| formula | symmetry | case | theory | remark | result |
|---|---|---|---|---|---|
| BaCr2Te4 | C2/m | - | DFT (r2SCAN) | - | density 5.95 g/cc; decomposition energy (negative if stable) 48 meV/atom; cohesive energy Ec 3.47 eV/atom; electronic DOS g(EF) 0.30 per eV per atom |
| LuVBi2 | I4/mmm | - | r²SCAN+rVV10 | - | ΔEf -0.18 eV/atom |
| V3SnC | Pm-3m | - | DFT (r2SCAN) | - | density 6.86 g/cc; decomposition energy (negative if stable) 105 meV/atom; cohesive energy Ec 5.27 eV/atom; electronic DOS g(EF) 0.75 per eV per atom |
| Ni3Pd5Cu4 | P4/mmm | - | DFT (PBEsol) | - | bulk modulus 194 GPa |
| NdTiTe3 | C2/m | - | HSE06+D3 | 4f moments left out; the magnetic order is undecided | maximum local moment m_max 0.88 μB; saturation magnetic polarisation Js 0.00 T; energy advantage of parallel spin alignment over the best alternative arrangement -1 meV per magnetic atom |
| ScPtAs | F-43m | start: HSE06 | G₀W₀@HSE06 with spin-orbit coupling | - | G0W0 class margin 0.30 eV; signed inversion gap at the G0W0 level (negative when bands are inverted) -0.30 eV |
| α-quartz GeO2(0001) slab | - | - | DFT (r2SCAN) | - | γ_surf 0.83 J/m2 |
| Ba2V3(PF6)F18 | R-3 | start: r²SCAN | GW (G₀W₀@r²SCAN) | - | theoretical band-gap energy 8.12 eV |